formula	system	theory	formation enthalpy [eV]
tetragonal diiron arsenide	neutral As monovacancy (VAs), in the arsenic-rich limit, using a cell of 24 atoms	MACE-MPA-0 (machine-learned potential)	1.7